First-principles data

r²SCAN+rVV10 gives rhombohedral Na2CaSi4 (sodium calcium silicide) (R-3m) a modulus of rigidity (G) of 19 GPa and a modulus of elasticity of 47 GPa.
r²SCAN+U gives orthorhombic Ni2AlO5B (Pbam) a modulus of rigidity (G) of 98 GPa and a modulus of elasticity of 253 GPa.
r²SCAN+rVV10 gives tetragonal K2HgSnTe4 (potassium mercury tin telluride) (I-42m) a modulus of rigidity (G) of 13 GPa and a modulus of elasticity of 32 GPa.
DFT-PBEsol predicts that YWC2 (Pnma) has a modulus of rigidity (G) of 126 GPa and a modulus of elasticity of 317 GPa.
DFT-r2SCAN predicts that orthorhombic Sr-Pt-Cu compound Sr3Pt2Cu (Pnma) has a modulus of rigidity (G) of 22 GPa and a modulus of elasticity of 57 GPa.
DFT-r2SCAN gives pyrochlore yttrium ruthenate a modulus of rigidity (G) of 97 GPa and a modulus of elasticity of 251 GPa.
DFT-r2SCAN gives orthorhombic Ba-Cu-Ga compound BaCu3Ga2 (Cmcm) a modulus of rigidity (G) of 33 GPa and a modulus of elasticity of 86 GPa.
DFT-r2SCAN predicts that Pt7In3 (C2/m) has a modulus of rigidity (G) of 53 GPa and a modulus of elasticity of 147 GPa.
DFT-r2SCAN gives calcite-type ScBO3 (R-3c) a modulus of rigidity (G) of 86 GPa and a modulus of elasticity of 222 GPa.
DFT-r2SCAN predicts that Mg2Ag5Sn (P4/mmm) has a modulus of rigidity (G) of 23 GPa and a modulus of elasticity of 62 GPa.
DFT-r2SCAN predicts that orthorhombic Ba5Bi3O (barium bismuth oxide) (Pnma) has a modulus of rigidity (G) of 12 GPa and a modulus of elasticity of 32 GPa.
DFT-r2SCAN gives orthorhombic Sr3Ga2N4 (strontium gallium nitride) (Pnna) a modulus of rigidity (G) of 44 GPa and a modulus of elasticity of 114 GPa.
DFT-r2SCAN predicts that cubic Co3ZnC (cobalt zinc carbide) (Pm-3m) has a modulus of rigidity (G) of 93 GPa and a modulus of elasticity of 243 GPa.
DFT-r2SCAN gives orthorhombic Ba2CdAs2 (barium cadmium arsenide) (Cmc21) a modulus of rigidity (G) of 22 GPa and a modulus of elasticity of 56 GPa.
DFT-r2SCAN predicts that tetragonal HoMn2Ge2 (holmium manganese germanide) (I4/mmm) has a modulus of rigidity (G) of 50 GPa and a modulus of elasticity of 127 GPa.
r²SCAN+U+rVV10 predicts that monoclinic MnSnI4 (manganese tin iodide) (C2/m) has a modulus of rigidity (G) of 9 GPa and a modulus of elasticity of 22 GPa.
DFT-r2SCAN gives hexagonal Ca-Al-Sn compound Ca5Al5Sn (P-6m2) a modulus of rigidity (G) of 28 GPa and a modulus of elasticity of 69 GPa.
DFT-r2SCAN gives hexagonal Rh3Sb2 (rhodium antimonide) (P-6m2) a modulus of rigidity (G) of 43 GPa and a modulus of elasticity of 119 GPa.
r²SCAN+rVV10 gives calcite-type gallium orthoborate (R-3c) a modulus of rigidity (G) of 120 GPa and a modulus of elasticity of 304 GPa.
r²SCAN+rVV10 gives Cu2GeSe2S (Cmc21) a modulus of rigidity (G) of 32 GPa and a modulus of elasticity of 83 GPa.
r²SCAN+rVV10 gives 6R-calcium disilicide a modulus of rigidity (G) of 44 GPa and a modulus of elasticity of 109 GPa.
DFT-r2SCAN predicts that tetragonal Sn8Cd3Be4AuP16 (I-4) has a modulus of rigidity (G) of 35 GPa and a modulus of elasticity of 91 GPa.
DFT-r2SCAN predicts that tetragonal ThCu2Si2 (thorium copper silicide) (I4/mmm) has a modulus of rigidity (G) of 79 GPa and a modulus of elasticity of 199 GPa.
DFT-PBEsol predicts that trigonal Sr7Mg16CdP16 (strontium magnesium cadmium phosphide) (P-3m1) has a modulus of rigidity (G) of 38 GPa and a modulus of elasticity of 94 GPa.
DFT-r2SCAN predicts that Zr3CoSi3 (C2/m) has a modulus of rigidity (G) of 103 GPa and a modulus of elasticity of 253 GPa.
DFT-r2SCAN predicts that orthorhombic Ag2GeS3 (Cmc21) has a modulus of rigidity (G) of 14 GPa and a modulus of elasticity of 40 GPa.
DFT-PBEsol gives cubic Ga8Pd16Zr7Po (Fm-3m) a modulus of rigidity (G) of 4 GPa and a modulus of elasticity of 12 GPa.
r²SCAN+U gives ZrV3O9 (P-1) a modulus of rigidity (G) of 28 GPa and a modulus of elasticity of 68 GPa.
DFT-r2SCAN gives cubic Sc-Os-Al compound Sc6Os7Al16 (Fm-3m) a modulus of rigidity (G) of 86 GPa and a modulus of elasticity of 217 GPa.
DFT-r2SCAN gives cubic W-Re compound W3Re (Pm-3n) a modulus of rigidity (G) of 153 GPa and a modulus of elasticity of 398 GPa.
DFT-r2SCAN gives monoclinic Ca-Mg-Pd compound CaMg11Pd (C2/m) a modulus of rigidity (G) of 20 GPa and a modulus of elasticity of 53 GPa.
DFT-r2SCAN predicts that Y2(CN2)3 (C2/m) has a modulus of rigidity (G) of 46 GPa and a modulus of elasticity of 122 GPa.